DFT results

Compound & Case & Functional & Remark & Result & measured \\
\hline
AgRe/a-HfO2 interface & - & r²SCAN & a learned potential made the glass & work function of the parted electrode 3.988 eV; unrelaxed work of separation 0.698 J/m² & - \\
Cu(111) in contact with BaO-terminated cubic perovskite-type BaSnO3(001) & - & r²SCAN+rVV10 & this method failed a lab check: a work of adhesion's change between two substrates & work of separation 0.63 J/m²; work of adhesion (at most twice the metal's surface energy) 0.63 J/m²; contact angle 131 degrees & - \\
6H SiC(0001)B with a hexagonal NbB2(0001) overlayer & - & r²SCAN+rVV10 & - & shortest distance across 2.37 Å; interface dipole -0.41 eV & - \\
La0.5Bi0.5AlO3/LaAlO3 on La0.5Bi0.5AlO3(001) & - & a dielectric-dependent hybrid with spin–orbit coupling & - & hole barrier from the first layer into the second 0.469 eV; calculated first layer's gap 4.173 eV; calculated second layer's gap 5.804 eV & - \\
crystalline Ti3ZrC4/a-ZrO2 interface, interfacial oxygen 4.5 nm⁻² & - & r²SCAN & a learned potential made the glass; this method failed its lab check & effective work function 3.546 eV & - \\
Nb3Ga2 on AlGaSb2(001) & - & r²SCAN with HSE06 band edges & this method failed its lab check & electron barrier 0.65 eV; hole barrier 0.20 eV & - \\
crystalline AuNi on amorphous ZrO2 with 2 O/nm² between them & - & r²SCAN & a learned potential made the glass & work function of the parted electrode 5.603 eV; unrelaxed work of separation 1.973 J/m² & - \\
Pnma Nd2S3(101) on F-43m SiGe(110) & - & r²SCAN+rVV10 with HSE06 band edges & 4f levels left out & valence offset (film less substrate) -0.86 eV; conduction offset (film less substrate) -0.44 eV & - \\
SiGe(100) contacted by LaTe & - & r²SCAN & - & interface energy 0.47 J/m² & - \\
hexagonal Cd(0001) deposited on spinel Mg2GeO4(111) & - & r²SCAN+rVV10 with HSE06 band edges & this method failed a lab check: a barrier's change between two metals on one substrate & electron barrier 0.41 eV; hole barrier 4.84 eV & - \\
Si(111) contacted by Ta5Si3, with segregated S & - & r²SCAN & - & interface energy 1.17 J/m² & - \\
rock-salt MgO(100)/hexagonal InN(11-20) heterointerface & - & r²SCAN+rVV10 with HSE06 band edges & this method missed its lab check & valence offset (film less substrate) -0.94 eV; conduction offset (film less substrate) 5.07 eV & the interface of MgO with InN: valence band offset 1.59 eV (in size, MgO(111) on InN, photoemission), conduction band offset 5.54 eV (in size, MgO(111) on InN, photoemission) \\
In(101) in contact with delafossite-type PdCoO2(01−11) & - & r²SCAN+rVV10 & this method failed its lab check & work of separation 2.09 J/m²; work of adhesion (at most twice the metal's surface energy) 1.03 J/m²; contact angle 0 degrees & - \\
PdCoO2 on InGaP2(001) & - & r²SCAN & - & interface energy -1.65 J/m² & - \\
Fm-3m BaF2(111) on Fm-3m NbN(100) & - & r²SCAN+rVV10 & an idealized interface; this method failed its lab check & inverse interface capacitance with frozen ions 1.0 m²/F; added equivalent oxide thickness with frozen ions 0.3 Å & - \\
crystalline CuNi on amorphous ZrO2 with 4.5 O/nm² between them & - & r²SCAN & a learned potential made the glass; this method failed its lab check & effective work function 5.441 eV & - \\
rhombohedral RbErS2(10-14) with a trigonal PtSe2(0001) overlayer & - & r²SCAN+rVV10 & this method failed a lab check: work of separation & work of separation 0.32 J/m² & - \\
BaHf0.25Sn0.75O3/BaSnO3 interface on BaHf0.25Sn0.75O3(001) & - & a dielectric-dependent hybrid with spin–orbit coupling & this method failed a lab check: barrier for electrons & electron barrier from the first layer into the second -1.530 eV & - \\
cubic CoGa(110) with a tetragonal TiAl(101) overlayer & - & r²SCAN+rVV10 & - & work of separation 3.52 J/m²; shortest distance across 2.37 Å; contact potential -0.60 eV & - \\
In_Si at the rough SiO2/Si(001) interface & areal density 1.69 × 10¹⁴ cm⁻² & r²SCAN & includes band bending; an idealized interface; this method failed its lab check & potential step from the dopant (rise of SiO2's bands against Si's) 0.10 eV & - \\
Pnma LaLuO3(001) on Pbcn Rh2S3(001) & - & r²SCAN+rVV10 with HSE06 band edges & - & valence offset (film less substrate) -1.91 eV; conduction offset (film less substrate) 3.50 eV & - \\
β-Ga2O3/β-(Al0.375Ga0.625)2O3 interface on β-Al0.25Ga1.75O3(010) & - & a dielectric-dependent hybrid with spin–orbit coupling & this method failed a lab check: barrier for holes & hole barrier from the first layer into the second -0.024 eV & - \\
a-Ba2Ga2O5–GaN interface & - & dielectric-dependent PBE0 & a learned potential made the glass & calculated insulator gap 5.118 eV & - \\
Si(100) contacted by LaPb3 & - & r²SCAN with HSE06 band edges & this method failed its lab check & electron barrier 0.26 eV; hole barrier 0.86 eV & - \\
Pt(111) in contact with BaO-terminated cubic perovskite-type BaSnO3(001) & - & r²SCAN+rVV10 & - & spacing 2.51 Å & - \\
Cmcm NiB(010) on P21/c As2S3(010) & - & r²SCAN+rVV10 with HSE06 band edges & this method failed a lab check: a barrier's change between two metals on one substrate & electron barrier 1.46 eV; hole barrier 1.24 eV & - \\
In0.125Ga0.875As/ZnS0.625Se0.125Te0.25 on GaAs(110) & - & HSE06 with spin–orbit coupling & - & hole barrier from the first layer into the second 0.774 eV; calculated first layer's gap 1.108 eV; calculated second layer's gap 2.091 eV & - \\
tetragonal TiAl(001) with a monoclinic La2Si2O7(001) overlayer & - & r²SCAN+rVV10 & this method missed its lab check & static permittivity of the film's bulk crystal along the normal 10.7; electronic permittivity of the film's bulk crystal along the normal 3.27 & - \\
Pt(001) on PbO(001) (litharge structure) & - & r²SCAN+rVV10 with HSE06 band edges & - & electron barrier 0.92 eV & Pt on PbO: Schottky barrier for electrons 0.95 eV (300 K) \\
SrHf0.25Ti0.75O3/BiScO3 interface on BiScO3(001) & - & a dielectric-dependent hybrid with spin–orbit coupling & this method failed a lab check: barrier for electrons & electron barrier from the first layer into the second 0.576 eV & - \\
ML WSe2 with a tetragonal LaOF(100) overlayer & - & r²SCAN+rVV10 & an idealized interface; this method failed its lab check & inverse interface capacitance with frozen ions 7.7 m²/F; added equivalent oxide thickness with frozen ions 2.6 Å & - \\
ZnSe(001) contacted by Au & - & r²SCAN with HSE06 band edges & this method failed a lab check: a barrier's change between two contacts on one III–V crystal; this method failed a lab check: a barrier's change between two nitrides or other such compounds on Si or Ge & electron barrier 1.17 eV; hole barrier 1.12 eV & Au on ZnSe: Schottky barrier for electrons 1.36 eV (300 K), Schottky barrier for holes 1.34 eV (interface Fermi level relative to valence-band maximum) \\